formula & symmetry & system & experiment & theory & remark & surface energy [J/m²] \\
\hline
Rh$_{5}$Ru$_{4}$(100) surface & I4/mmm & 8.0 Å slab & - & PET-OMAD-S (machine-learned potential) & - & 2.78 \\
MoO$_{2}$(311) surface & Fm$\bar{3}$m & 8.9 Å slab & - & PBEsol & - & 1.99 \\
Eu2PBr & R-3m & (11-20) surface, 6.3 Å film & - & PET-OMat-S (machine-learned potential) & - & 0.67 \\
AlIr$_{2}$TaSr(100) surface & I$\bar{4}$m2 & 6.3 Å slab & - & r2SCAN & - & 1.59 \\
BPSe$_{4}$(100) surface & I$\bar{4}$ & 5.6 Å slab & - & TM & - & 0.33 \\
stishovite (SiO2) & P42/mnm & (100) surface, 6.3 Å film & SiO2 (amorphous): mean surface energy = 0.259 J/m² (296 K, surface in air, HF solution calorimetry) & BKS (force field) & - & 3.02 \\
RhY$_{2}$Si$_{2}$(010) surface & C2/m & 6.3 Å slab & - & PBEsol & - & 1.86 \\
PdRb$_{2}$H$_{2}$(001) surface & I4/mmm & 19.0 Å slab & - & HISS & doubtful: it includes the strain energy of another functional's geometry & 0.10 \\
CaCoNiSi2 & I-4m2 & (100) surface, 5.8 Å film & - & HSE06 & doubtful: it includes the strain energy of another functional's geometry & 1.59 \\
CuNiCo$_{2}$(11$\bar{2}$0) surface & P3m1 & 4.9 Å slab & - & EAM (force field) & - & 2.05 \\
Rh$_{6}$VMg$_{5}$(010) surface & Cmmm & 12.9 Å slab & - & rev-vdW-DF2 & doubtful: it includes the strain energy of another functional's geometry & 1.61 \\
Sc$_{5}$SbSe$_{4}$(100) surface & Immm & 11.0 Å slab & - & HSE06 & doubtful: it includes the strain energy of another functional's geometry & 0.38 \\
InZr$_{4}$Sc(010) surface & Cmmm & 7.1 Å slab & - & HISS & doubtful: it includes the strain energy of another functional's geometry & 2.28 \\
Y2HfO5 & Cmcm & (001) surface, 5.4 Å film & - & r2SCAN & - & 1.51 \\
LaPt2Ge & Pnma & (100) surface, 11.4 Å film & - & PBEsol & - & 1.49 \\
C40 TaSi2 & P6422 & (11-20) surface, 7.9 Å film & - & r2SCAN+SOC & doubtful: it includes the strain energy of another functional's geometry & 2.33 \\
AgCsSe$_{4}$(001) surface & P2$_{1}$2$_{1}$2$_{1}$ & 13.9 Å slab & - & PBEsol+D3(BJ) & doubtful: it includes the strain energy of another functional's geometry & 0.36 \\
CaAu2GaAl & I-4m2 & (100) surface, 8.3 Å film & - & HSE06 & doubtful: it includes the strain energy of another functional's geometry & 0.97 \\
Ag$_{2}$SiTe$_{3}$(010) surface & Cmc2$_{1}$ & 11.4 Å slab & - & HSE06 & - & 0.18 \\
IrBa$_{2}$O$_{4}$(100) surface & I4/mmm & 6.0 Å slab & - & r2SCAN & - & 1.06 \\
EuCrO4 & I41/amd & (100) surface, 3.6 Å film & - & PBEsol & - & 0.45 \\
Be2Hf & P6/mmm & (11-20) surface, 3.8 Å film & - & optB86b-vdW & doubtful: it includes the strain energy of another functional's geometry & 2.61 \\
AlCrTi$_{4}$C$_{2}$(11$\bar{2}$0) surface & P$\bar{6}$m2 & 7.5 Å slab & - & PBEsol & - & 2.36 \\
Co$_{4}$IrFe(110) surface & Pmmm & 8.2 Å slab & - & SevenNet-l3i5 (machine-learned potential) & not the ground state & 2.11 \\
BiCuO$_{3}$(100) surface & Pnma & 6.6 Å slab & - & r2SCAN & doubtful: it includes the strain energy of another functional's geometry & 0.43 \\
Heusler CuNi$_{2}$Sb(110) surface & - & 8.3 Å slab & - & HSE12s+SOC & doubtful: it includes the strain energy of another functional's geometry & 1.21 \\
CoSi(100) surface & Pnma & 5.3 Å slab & - & r2SCAN+rVV10 & - & 2.94 \\
Ti4RuCoCu2(110) slab & #99 & d_slab = 8.6 Å & - & r2SCAN & doubtful: it includes the strain energy of another functional's geometry & 2.03 \\
Zr$_{2}$Sb(100) surface & I4/mmm & 10.2 Å slab & - & PET-OMAD-S (machine-learned potential) & - & 1.57 \\
AlCdCuS$_{3}$(010) surface & Cm & 7.6 Å slab & - & vdW-DF2 & doubtful: it includes the strain energy of another functional's geometry & 0.56 \\
WSb$_{2}$S(110) surface & C2/m & 12.5 Å slab & - & PBEsol & - & 1.02 \\
Cd$_{2}$RbCsP$_{2}$(11$\bar{2}$0) surface & P$\bar{3}$m1 & 8.8 Å slab & - & r2SCAN & - & 0.42 \\